Computed values

r²SCAN+rVV10 predicts that a gain peak (mostly the C-H stretch of CH bonded to two C and Ru) in the infrared difference spectrum (after less before, reacting groups only, field normal to the surface, 20 cm-1 line width) of the step O-H* + RuCpEt(CO)2 → O-Ru(C5H5)(CO)2* + C2H6 on α-cristobalite SiO$_2$(101) surface with 4.9 single silanol groups per nm² (1.6 nm² per periodic cell) (remark: such values missed their lab check in r2SCAN+rVV10; the product may have lower forms) has a vibrational frequency in the harmonic approximation of 3244 1/cm.
PBEsol on HSE06 geometries gives substitutional Si on the Hf site next to substitutional Al on the Hf site in monoclinic HfO$_2$ (0 charge state, S = 1/2, symmetry close to C1) (remark: a lower, rearranged state exists) a sum of Al atomic spin populations of 0.00 electrons, a sum of Hf atomic spin populations of -0.01 electrons, a sum of O atomic spin populations of 1.01 electrons and a sum of Si atomic spin populations of 0.00 electrons.
DFT-r2SCAN predicts that substitutional Be on the Al site in TiAlN$_2$ [I4$_1$/amd, No. 141] (alloy with ordered site occupancies) has a partial charge on beryllium from Bader analysis of 1.75 e, a μ(Be) of 0 μ_B, a relaxation volume of -1.8 Å^3 and a d$_{min}$(Be-N) of 1.81 Å.
TASK on r²SCAN+rVV10 geometries gives a short-circuited Ir(001)/PbTiO$_3$(001)/Ir(001) capacitor with a tetragonal P4mm film (16 cation planes thick, ending in TiO2 below and PbO above, fcc Ir strained to fit the film, abrupt single-domain model, at the bottom electrode) (remark: the same calculation in r2SCAN+rVV10 missed its lab check; carriers spilled into the film in r2SCAN+rVV10, so barriers and fields reflect a pinned band edge, not the interface; includes any change in the interface's bonding) a change in electron Schottky barrier height on polarization reversal (P away from minus toward the electrode) of 1.45 eV.
rev-vdW-DF2 gives Cl on Se's site beside a vacancy of Se across the layer in free-standing monolayer 2H-MoSe2 (remark: such values missed their lab check) an ε(0/+1) − E$_v$ of 0.49 eV, a donor ionization energy (0/+1) of 1.00 eV, an ε(+1/0) vs. vacuum of -5.04 eV, an acceptor ionization energy (-1/0) of 1.44 eV, an E$_c$ − ε(-1/0) of 0.05 eV and an ε(0/-1) vs. vacuum of -4.09 eV.
optB88-vdW//rev-vdW-DF2 predicts that Ru(cyclo[CCHCHCHCH]) adsorbed on Al/Ru-terminated RuAl(110) (remark: the same calculation in rev-vdW-DF2 missed its lab check; an adsorbate's ring lies on the surface, and has nearly left its metal) has a formation energy E$_f$ with respect to solid ruthenium and gaseous CH$_4$ and H$_2$ of 5.52 eV.
r²SCAN+rVV10 predicts that the band of the N-H stretch of weakly hydrogen-bonded NH bonded to Al and Hf (one mode per cell) at the reacting site after the step N-H* + Hf(NMe2)4 → N-Hf(NMe2)3* + HNMe2 on AlN(10$\bar{1}$0) with NH$_2$ and H coadsorbed one per site on all first-layer Al and N atoms respectively (0.9 nm² per periodic cell) (remark: the product may have lower forms) has a mean length of the bonds involved in the stretch of 1.024 Å and a hydrogen-bonded H···N separation of 2.54 Å.
DFT-PBEsol predicts that randomly placed As atoms on W sites in W [Im-3m] (3.0 per 100 lattice sites) has a density of 19.3 g/cm3 and a ΔV/V$_0$ vs. the defect-free crystal with equal site count (uncertainty ≥ 0.5 percentage points) of -0.2 %.